Calculated properties

When La3SbO3 (C2/m) is calculated with HSE, the net spin moment is 0.0 μB per atom.